1. (010)-oriented R-13 surface [#36]: r2SCAN+rVV10 surface energy 0.09 J/m2
2. CuCo4Se8 [#216]: r2SCAN meta-GGA formation energy -0.32 eV/atom
3. Sc3GeN2 [#164]: r2SCAN, harmonic lowest optical phonon at Γ (negative if imaginary) by r2SCAN 123 cm⁻¹, highest phonon at Γ without the LO shift by r2SCAN 557 cm⁻¹, lowest phonon among the waves that double the cell (negative if imaginary) by r2SCAN 32 cm⁻¹, most imaginary phonon (negative, or 0 if there is none) by r2SCAN 0 cm⁻¹, top of the phonon spectrum by r2SCAN 570 cm⁻¹, mean phonon frequency by r2SCAN 314 cm⁻¹
4. Ag2MgSiTe4 [#82]: HSE06 hybrid DFT theoretical band gap 1.78 eV